Calculated properties

CaIr2Sn2 (space group P4/nmm); DFT (LDA); DOS near E_F (about ±0.2 eV) 0.471 states/eV per atom
La₂NiGa₆ (space group Fm3̄m); DFT (LDA); DOS near E_F (about ±0.2 eV) 0.304 states/eV per atom
CoAl₆Ge₂ (space group P6̄2m); DFT (r2SCAN); DOS near E_F (about ±0.2 eV) 0.191 states/eV per atom
(112̄0) Pd₂Cu₇ surface (space group P3̄1m), film thickness 6.8 Å; DFT-PBEsol; DOS near E_F (about ±0.2 eV) 0.416 states/eV per atom
Mg₂Ir₃Sb, film with its surfaces parallel to the (101̄0) planes, thickness: approx. 8 Å, indexing: ordered cell, substitution: Zn for outermost Mg; HSEsol; DOS near E_F (about ±0.2 eV) 0.437 states/eV per atom
(100) Zr₂Al₃ surface (space group Fdd2), film thickness 11.9 Å; DFT (LDA); DOS near E_F (about ±0.2 eV) 0.692 states/eV per atom
(110) MgZrPd₂ surface (space group Fm3̄m), film thickness 4.6 Å; DFT (r2SCAN); DOS near E_F (about ±0.2 eV) 0.778 states/eV per atom
TaSn₃S₂Se₆ (space group P2/m), two-dimensional crystal, thickness 1 layer; HSE06+D3(BJ); DOS near E_F (about ±0.2 eV) 0.115 states/eV per atom
(110) Sc₂RuCo surface (space group P4/mmm), film thickness 8.8 Å; DFT-PBEsol; DOS near E_F (about ±0.2 eV) 1.036 states/eV per atom
(101̄0) La₃CSb surface (space group P6₃/mmc), film thickness 6.0 Å; HISS; DOS near E_F (about ±0.2 eV) 0.750 states/eV per atom
(112̄0) BaSrPt surface (space group P3m1), film thickness 11.0 Å; r²SCAN+D3(BJ); DOS near E_F (about ±0.2 eV) 0.418 states/eV per atom
(101̄0) TiPd₂In surface (space group P6₃/mmc), film thickness 7.6 Å; DFT-PBEsol; DOS near E_F (about ±0.2 eV) 0.719 states/eV per atom